Simulation summary

compound  system  theory  remark  result
a-InGaZnO (In:Ga:Zn = 2:1:3)  Zn atom (bonded to 4 O at 1.91 to 2.04 Å), defect-free, quenched sample 5  LAK on r2SCAN geometries  such values missed their lab check; a learned potential made the glass  ⁶⁷Zn NMR quadrupolar coupling parameter C_Q -19.8 MHz
a-In-Zn-O (cation ratio In:Zn = 1:2)  Zn atom (bonded to 4 O; 2.85 Å from the defect) at an O vacancy holding one H (charge +1; as H on metal; the missing O was bonded to 2 In and 2 Zn; nearest metals Zn at 1.9 Å, In at 2.0 Å, Zn at 2.3 Å, In at 2.4 Å and Zn at 3.3 Å)  HSE06 on r2SCAN geometries  such values missed their lab check; a learned potential made the glass  ⁶⁷Zn NMR quadrupolar coupling parameter C_Q 29.9 MHz
amorphous In-Ga-Zn oxide (In:Ga:Zn = 2:1:1)  Zn atom (bonded to 4 O and 1 H; to 5 O without the defect; 1.92 Å from the defect) at an O vacancy holding one H (charge +1; as H on metal; the missing O was bonded to 3 In and 1 Zn; nearest metals In at 2.0 Å, Zn at 2.0 Å, In at 2.3 Å, In at 2.4 Å and Ga at 3.2 Å)  HSE06 on r2SCAN geometries  such values missed their lab check; a learned potential made the glass  ⁶⁷Zn NMR quadrupolar coupling parameter C_Q 35.1 MHz
amorphous Ga-Zn oxide (Ga:Zn = 1:2)  Zn atom (bonded to 4 O; 3.44 Å from the defect) at an O vacancy holding one H (charge +1; as H on metal; the missing O was bonded to 4 Zn; nearest metals Zn at 1.7 Å, Zn at 1.9 Å, Zn at 2.1 Å, Zn at 2.4 Å and Zn at 3.4 Å)  LAK on r2SCAN geometries  such values missed their lab check; a learned potential made the glass  ⁶⁷Zn NMR quadrupolar coupling parameter C_Q 32.6 MHz
amorphous In-Ga-Zn oxide (In:Ga:Zn = 5:1:3)  Zn atom (bonded to 5 O at 1.89 to 2.32 Å), defect-free, quenched sample 5  r2SCAN with semicore states  such values missed their lab check; a learned potential made the glass  ⁶⁷Zn NMR quadrupolar coupling parameter C_Q 26.5 MHz
a-In-Zn-O (cation ratio In:Zn = 1:5)  Zn atom (bonded to 4 O; 2.32 Å from the defect) at two interstitial H from a split H2 (charge 0; as one H on metal and a hydroxyl; the metals nearest to either H are Zn at 1.7 Å, Zn at 1.7 Å, Zn at 2.3 Å, Zn at 2.4 Å and Zn at 2.6 Å)  HSE06 on r2SCAN geometries  such values missed their lab check; a learned potential made the glass  ⁶⁷Zn NMR quadrupolar coupling parameter C_Q -16.3 MHz
a-Ga-Zn-O (cation ratio Ga:Zn = 1:5)  Zn atom (bonded to 4 O; 2.63 Å from the defect) at interstitial H (charge +1; as a hydroxyl; nearest metals Zn at 2.4 Å, Zn at 2.5 Å, Zn at 2.5 Å, Zn at 2.6 Å and Zn at 2.6 Å)  DFT (r2SCAN)  such values missed their lab check; a learned potential made the glass  ⁶⁷Zn NMR quadrupolar coupling parameter C_Q 17.5 MHz; quadrupolar asymmetry parameter ηQ 0.50
a-In-Zn-O (cation ratio In:Zn = 1:1)  Zn atom (bonded to 4 O; 3.51 Å from the defect) at interstitial H (charge -1; as a hydroxyl; nearest metals Zn at 2.4 Å, Zn at 2.5 Å, Zn at 2.8 Å, Zn at 2.8 Å and Zn at 2.8 Å)  DFT (r2SCAN)  such values missed their lab check; a learned potential made the glass; it may ionize in a larger cell; metals trap two of the electrons, and in HSE06 such forms are almost never as stable as charge +1  ⁶⁷Zn NMR quadrupolar coupling parameter C_Q 26.1 MHz; quadrupolar asymmetry parameter ηQ 0.81
a-In-Zn-O (cation ratio In:Zn = 1:3)  Zn atom (bonded to 5 O at 2.03 to 2.12 Å), defect-free, quenched sample 5  r2SCAN with semicore states  such values missed their lab check; a learned potential made the glass  ⁶⁷Zn NMR quadrupolar coupling parameter C_Q 19.6 MHz
a-Ga-Zn-O (cation ratio Ga:Zn = 1:1)  Zn atom (bonded to 4 O; 2.44 Å from the defect) at an O vacancy holding one H (charge -1; as H on metal; the missing O was bonded to 1 Ga and 3 Zn; nearest metals Zn at 1.7 Å, Ga at 1.7 Å, Zn at 1.8 Å, Zn at 2.1 Å and Zn at 3.7 Å)  LAK on r2SCAN geometries  such values missed their lab check; a learned potential made the glass; it may ionize in a larger cell; metals trap two of the electrons  ⁶⁷Zn NMR quadrupolar coupling parameter C_Q 10.9 MHz
a-InGaZnO (In:Ga:Zn = 1:1:2)  Zn atom (bonded to 4 O at 1.94 to 2.03 Å), defect-free, quenched sample 7  LAK on r2SCAN geometries  such values missed their lab check; a learned potential made the glass  ⁶⁷Zn NMR quadrupolar coupling parameter C_Q 10.1 MHz
a-InGaZnO (In:Ga:Zn = 5:1:6)  Zn atom (bonded to 4 O; 3.76 Å from the defect) at an O vacancy holding one H (charge -1; as H on metal; the missing O was bonded to 2 In and 2 Zn; nearest metals Zn at 1.8 Å, In at 1.9 Å, In at 1.9 Å, Zn at 2.5 Å and Zn at 3.1 Å)  LAK on r2SCAN geometries  such values missed their lab check; a learned potential made the glass; the structure isn't a minimum in HSE06; metals trap two of the electrons, and in HSE06 such forms are almost never as stable as charge +1  ⁶⁷Zn NMR quadrupolar coupling parameter C_Q 21.1 MHz